We ran LAK on r²SCAN geometries on an In atom (bonded to 4 O; to 5 O without the defect; 1.98 Å from the defect) at an O vacancy (charge 0; the missing O was bonded to 3 In; nearest metals In at 1.7 Å, In at 2.0 Å, In at 2.3 Å, Ga at 3.0 Å and Ga at 3.5 Å) in amorphous multicomponent oxide with In, Ga and Zn cations in a mole ratio of 3:2:1 (remark: such values missed their lab check, which had only other elements; a learned potential made the glass; the sign means little, as η is near 1) and found that its C_Q(¹¹⁵In) is -114 MHz.

When an In atom (bonded to 6 O; 3.32 Å from the defect) at an O vacancy holding one H (charge -1; as H on metal; the missing O was bonded to 2 In and 2 Ga; nearest metals In at 1.9 Å, Ga at 2.1 Å, In at 2.2 Å, Ga at 2.3 Å and Ga at 3.4 Å) in amorphous In-Ga oxide (In:Ga = 2:1) is calculated with DFT (r2SCAN) (remark: such values missed their lab check, which had only other elements; a learned potential made the glass; it may ionize in a larger cell; metals trap two of the electrons, and in HSE06 such forms are almost never as stable as charge +1; includes a lasting rearrangement of the glass), the C_Q(¹¹⁵In) is -155 MHz and the electric field gradient asymmetry parameter is 0.60.